DFT results

| Formula | Space group | Theory | Hyperbolic bandwidth [eV] | Average interband ε₂ between 800 and 2500 nm |
|---|---|---|---|---|
| MgMnGa2 | P4/mmm | r2SCAN | 0.00 | 43 |
| BaNiGa3 | I4mm | r2SCAN | 0.00 | 36 |
| Ca2IrPt3Ge4 | P-4m2 | r2SCAN | 0.00 | 37 |
| CaPt2Zn | R-3m | r2SCAN | 0.00 | 41 |
| LaAgSbO | P4/nmm | r2SCAN | 0.81 | 9.1 |
| Mg4RhAg2 | R-3m | r2SCAN | 0.00 | 30 |
| K2CuCoF6 | P4/mmm | r²SCAN+U | 1.06 | 0.87 |
| YPt2Zn | R-3m | r2SCAN | 0.00 | 44 |
| CaInSn2 | P4/mmm | r2SCAN | 0.00 | 43 |
| hcp lead | P63/mmc | r2SCAN | 0.00 | 25 |
| Ba2Au2In | P4/mbm | r2SCAN | 0.00 | 27 |
| Sr4CaY3Te8 | R-3m | r²SCAN+rVV10 | 0.00 | 2.3 |
| ScAgInSn | Pmmm | r2SCAN | 0.00 | 31 |
| MgZr6Zn2 | C2/m | r2SCAN | 0.00 | 49 |
| YPt2In | P21/m | r2SCAN | 0.00 | 39 |
| La2Pt4SnGe3 | P-4m2 | r2SCAN | 0.00 | 29 |